Simulation summary

We ran r²SCAN+rVV10 on Mn3PSe8 in R-3m, No. 166 (at 300 K) and found that its lattice thermal conductivity along the a axis within a single 100 nm grain is 12 W/mK, its lattice thermal conductivity along the b axis within a single 100 nm grain is 12 W/mK and its lattice thermal conductivity κ_L of an individual 100 nm crystallite along the c axis is 0.91 W/mK.
When BiLaSrBaO6 in Pc, No. 7 (at 300 K) is calculated with DFT (r2SCAN), the lattice thermal conductivity along the a axis within a single 100 nm grain is 1.1 W/mK, the lattice thermal conductivity along the b axis within a single 100 nm grain is 1.1 W/mK and the lattice thermal conductivity κ_L of an individual 100 nm crystallite along the c axis is 1.1 W/mK.
We ran DFT (r2SCAN) on SnZnCu2SeS3 in P1, No. 1 (at 300 K) and found that its lattice thermal conductivity along the a axis within a single 100 nm grain is 3.2 W/mK, its lattice thermal conductivity along the b axis within a single 100 nm grain is 3.0 W/mK and its lattice thermal conductivity κ_L of an individual 100 nm crystallite along the c axis is 3.1 W/mK.
When LiSrBi in Pnma (at 300 K) is calculated with r²SCAN+rVV10, the lattice thermal conductivity along the a axis within a single 100 nm grain is 2.0 W/mK, the lattice thermal conductivity along the b axis within a single 100 nm grain is 2.4 W/mK and the lattice thermal conductivity κ_L of an individual 100 nm crystallite along the c axis is 1.5 W/mK.
When ytterbium arsenate (YbAsO4) in I4_1/amd, No. 141 (at 600 K) is calculated with DFT (r2SCAN), the lattice thermal conductivity along the a axis within a single 100 nm grain is 3.2 W/mK, the lattice thermal conductivity along the b axis within a single 100 nm grain is 3.2 W/mK and the lattice thermal conductivity κ_L of an individual 100 nm crystallite along the c axis is 4.0 W/mK.
When Al2CTe in I-42d, No. 122 (at 600 K) is calculated with DFT (r2SCAN), the lattice thermal conductivity along the a axis within a single 100 nm grain is 5.3 W/mK, the lattice thermal conductivity along the b axis within a single 100 nm grain is 5.3 W/mK and the lattice thermal conductivity κ_L of an individual 100 nm crystallite along the c axis is 5.4 W/mK.
When Zn3B7O13F in R3c, No. 161 (at 600 K) is calculated with DFT (r2SCAN), the lattice thermal conductivity along the a axis within a single 100 nm grain is 2.8 W/mK, the lattice thermal conductivity along the b axis within a single 100 nm grain is 2.8 W/mK and the lattice thermal conductivity κ_L of an individual 100 nm crystallite along the c axis is 2.9 W/mK.
We ran DFT (r2SCAN) on sigma-phase AlNb2 (at 300 K) (remark: metallic, and in good metals electrons carry most of the heat; the lattice part leaves out scattering by electrons, so may be too high) and found that its lattice thermal conductivity along the a axis within a single 100 nm grain is 6.8 W/mK, its lattice thermal conductivity along the b axis within a single 100 nm grain is 6.8 W/mK and its lattice thermal conductivity κ_L of an individual 100 nm crystallite along the c axis is 12 W/mK.